DFT results

Task: estimate the r2SCAN+rVV10 result for As2Sr in P21/c, no. 14.
Answer: effective electron mass at 6° to the c direction 0.24 m_0, effective electron mass at 6° to the a* axis 0.74 m_0 and electron effective mass along b 1.4 m_0

Task: estimate the r2SCAN+rVV10 result for AlCsH in R-3m, no. 166.
Answer: in-plane (ab) electron effective mass 0.029 m_0 and electron m* (∥ c) 0.92 m_0

Q: What does r2SCAN+U+rVV10 give for Cl2CrCs2F4 in I4/mmm, no. 139?
A: The electron m* (∥ c) is 40 m_0.

Q: What does r2SCAN+rVV10 give for C9H10ClF2NPd in P-1, no. 2?
A: The electron effective mass at 7° from the normal to the ac plane is 4.3 m_0 and the m_e* at 13° from a is 12 m_0.